DFT results

crystal	system	method	remark	result
Fm-3m Al(111) on Fd-3m SrPd2(111)	-	r2SCAN+rVV10	-	interfacial work of separation 2.53 J m⁻²; smallest cross-interface atomic separation 2.48 Å; ΔΦ (film relative to the substrate) 1.14 eV
hexagonal tungsten disulfide (0001) on rhombohedral SrNiF6(11-20)	-	r2SCAN+rVV10	-	interfacial work of separation 0.37 J m⁻²; smallest cross-interface atomic separation 2.83 Å; interfacial dipole energy -2.17 eV
cubic aluminum arsenide (110) on top of tetragonal copper indium sulfide (110), lattice match 3	-	HSE06 hybrid DFT	this method missed its lab check	VBO (film − the substrate) 0.06 eV; CBO (film − the substrate) 0.84 eV
vertical PtTeS/WSeTe heterostructure of monolayers	-	HSE06 with r2SCAN's spin-orbit shift	unreliable, as it has next to no gap	computed band gap Eg of the bottom layer 1.493 eV; computed band gap Eg of the top layer 1.230 eV
junction between β-Ga2O3 and β-Al0.5In0.25Ga1.25O3, strained to β-Al0.25Ga1.75O3 (010)	-	a dielectric-dependent hybrid + SOC	this method failed a lab check: barrier for holes	VBO (first layer − the second layer) -0.130 eV
Ir(001) on Sn-ended SrSnO3(010) (orthorhombic perovskite structure)	-	r2SCAN+rVV10	-	equilibrium interfacial distance d0 1.61 Å
tetragonal zinc tin arsenide (110) on top of cubic gallium antimonide (110)	-	r2SCAN+rVV10 with dielectric-dependent hybrid r2SCAN band edges	not checked against measurements	VBO (film − the substrate) -0.48 eV; CBO (film − the substrate) -0.42 eV
a-ZrO2–largely disordered PbTi interface, interfacial oxygen 2 nm⁻²	-	r2SCAN meta-GGA	a learned potential made the glass; this method failed its lab check	effective gate work function φm,eff 3.729 eV
Y0.5Bi0.5GaO3/YGaO3 on YGaO3(001)	-	a dielectric-dependent hybrid + SOC	this method failed a lab check: barrier for electrons	CBO (second layer − the first layer) 0.905 eV
tetragonal zinc germanium phosphide (110) covered by hexagonal molybdenum phosphide (10-11)	-	r2SCAN+rVV10 with HSE06 band edges	this method failed a lab check: a barrier's change between two metals on one substrate	electron barrier height 0.89 eV; hole barrier height 0.98 eV
orthorhombic Ru4Si3(010) on corundum-type Mg4Nb2O9(0001)	-	r2SCAN+rVV10	this method failed a lab check: work of separation	interfacial work of separation 0.77 J m⁻²
cubic ruthenium aluminide (111) on rhombohedral boron(10-11)	-	r2SCAN+rVV10	-	smallest cross-interface atomic separation 1.89 Å; interfacial dipole energy 0.06 eV
film of ScRh3 on 4H-SiC(0001)	-	r2SCAN with HSE06 band edges	this method failed its lab check	electron barrier height 1.38 eV; hole barrier height 1.75 eV
cubic magnesium aluminate (110) on top of monoclinic lanthanum tantalate (100)	-	r2SCAN+rVV10 with HSE06 band edges	-	VBO (film − the substrate) -0.22 eV; CBO (film − the substrate) 2.06 eV
vanadium(110) in contact with rutile-structured magnesium fluoride (100)	-	r2SCAN+rVV10	this method failed a lab check: a work of adhesion's change between two substrates	interfacial work of separation 0.84 J m⁻²; work of adhesion (capped at twice the metal surface energy) 0.84 J m⁻²; Young–Dupré contact angle 135 °
a-Sc2Si2O7/4H-SiC	-	r2SCAN with hybrid band edges	a learned potential made the glass; this method failed a lab check: barrier for electrons	CBO (insulator − the semiconductor) 1.476 eV
rhombohedral gallium oxide (0001) on 1L tungsten diselenide	-	r2SCAN+rVV10	an idealized interface; this method failed its lab check	relaxed-ion inverse interface capacitance 2.5 m²/F; ΔEOT in the static (relaxed-ion) limit 0.9 Å
monoclinic Ni3Sn4(001) on tetragonal barium hydride iodide (001)	-	r2SCAN+rVV10	this method failed a lab check: work of separation	interfacial work of separation 0.30 J m⁻²
cubic indium phosphide (100) on top of tetragonal AlInAs2(001) [zincblende (100)], lattice match 4	-	r2SCAN+rVV10 with HSE06 band edges	not checked against measurements	VBO (film − the substrate) -0.24 eV; CBO (film − the substrate) -0.25 eV
junction between AlxGa1−xAs (x = 0.875) and Al0.1875Ga0.8125As0.75P0.25, strained to GaAs (001)	-	HSE06 + SOC	-	CBO (second layer − the first layer) 0.095 eV; VBO (first layer − the second layer) -0.328 eV; computed band gap Eg of the first layer 1.965 eV; computed band gap Eg of the second layer 1.731 eV
NiAs on GaN(0001)	-	r2SCAN meta-GGA	-	interfacial energy 1.54 J m⁻²
iron(110) in contact with lithiophosphate-structured lithium phosphate (110)	-	r2SCAN+rVV10	this method failed a lab check: a work of adhesion's change between two substrates	interfacial work of separation 0.60 J m⁻²; work of adhesion (capped at twice the metal surface energy) 0.60 J m⁻²; Young–Dupré contact angle 142 °
W on GaSb(001)	-	r2SCAN meta-GGA	-	interfacial energy 1.92 J m⁻²
junction between CdxMg1−xSe (x = 0.5) and indium phosphide, strained to InP (110)	-	HSE06 + SOC	-	VBO (first layer − the second layer) -0.770 eV; computed band gap Eg of the first layer 2.331 eV; computed band gap Eg of the second layer 1.384 eV
platinum(111) in contact with scheelite-structured calcium tungstate (001)	-	r2SCAN+rVV10	this method failed a lab check: a work of adhesion's change between two substrates	interfacial work of separation 0.64 J m⁻²; work of adhesion (capped at twice the metal surface energy) 0.64 J m⁻²; Young–Dupré contact angle 134 °
Cmce Ba5Sb4(100) on F-43m ScNiBi(100)	-	r2SCAN+rVV10	-	interfacial work of separation 1.40 J m⁻²; smallest cross-interface atomic separation 2.55 Å; interfacial dipole energy 0.40 eV
C49-TiSi2(010) contact to Si(001) with interstitial oxygen at the interface	1.69×10¹⁴ atoms/cm²	HSE06 hybrid DFT	another sort of site lies lower; the contact is strongly strained; an idealized interface; the same calculation in r2SCAN failed its lab check	E_seg (from bulk Si) -0.84 eV; segregation energy from bulk C49-TiSi2 -3.28 eV; energy change on moving the impurity from the interior of Si to the interior of C49-TiSi2 2.45 eV
film of yttrium monosilicide on c-BN(001)	-	r2SCAN with HSE06 band edges	this method failed its lab check	electron barrier height 3.30 eV; hole barrier height 2.48 eV
rhombohedral thallium(I) oxide (0001) covered by L12 NbRh3(111)	-	r2SCAN+rVV10 with HSE06 band edges	this method failed a lab check: a barrier's change between two metals on one substrate	electron barrier height -0.25 eV; hole barrier height 1.21 eV
cubic magnesium sulfide (100) on top of tetragonal barium orthostannate (001)	-	r2SCAN+rVV10 with HSE06 band edges	-	VBO (film − the substrate) 0.53 eV; CBO (film − the substrate) -0.05 eV
tetragonal AlGaAs2(112) [zincblende (110)] on top of chalcopyrite magnesium germanium arsenide (110)	-	HSE06 hybrid DFT	not checked against measurements	VBO (film − the substrate) 0.05 eV; CBO (film − the substrate) 0.28 eV
Pbcm CaNb2O4(100) on Pm-3m BaSnO3(100)	-	r2SCAN+rVV10 with HSE06 band edges	-	VBO (film − the substrate) 3.03 eV; CBO (film − the substrate) 2.54 eV